Calculated properties

Cd₃Hg₃S₂Se₄ (P1) by r²SCAN → mean distance from Hg to its 4 nearest neighbours 2.651 Å
Mg₂CdHgZn₂Te₆ (C2) by GGA-PBEsol → mean distance from Hg to its 4 nearest neighbours 2.809 Å, mean distance from Cd to its 4 nearest neighbours 2.797 Å
CdHg2Zn2S5 (Cm) by HSE → mean distance from Hg to its 4 nearest neighbours 2.554 Å, mean distance from Cd to its 4 nearest neighbours 2.540 Å
MgHgCd₆S₄Se₄ (Pm) by HSE → mean distance from Hg to its 4 nearest neighbours 2.634 Å, mean distance from Mg to its 4 nearest neighbours 2.537 Å
Hg₂Zn₂S₃Se (Cm) by HSE → mean distance from Hg to its 4 nearest neighbours 2.563 Å
Zn₃HgSe₂Te₂ (Cm) by r²SCAN → mean distance from Hg to its 4 nearest neighbours 2.741 Å, mean distance from Zn to its 4 nearest neighbours 2.562 Å
Cd₂ZnHg₅S₆Se₂ (P1) by GGA-PBEsol → mean distance from Hg to its 4 nearest neighbours 2.580 Å
Cd₂HgZn₂S₅ (Cm) by HSE → mean distance from Hg to its 4 nearest neighbours 2.555 Å, mean distance from Cd to its 4 nearest neighbours 2.539 Å